Simulation summary

Calculations on CaLaO(BO3) (P-62m) with DFT-r2SCAN yield an electronic permittivity by r2SCAN of 3.45.

Calculations on HOPa (F-43m) with DFT-r2SCAN yield a volume of 12.9 Å³ per atom.

Calculations on CsLi2BrCl2 (Immm) with r²SCAN+rVV10 yield a magnetic moment of 0.00 μB per atom.

Calculations on K3Na5O6Pb (Pnma) with DFT-r2SCAN yield a volume of 16.9 Å³ per atom.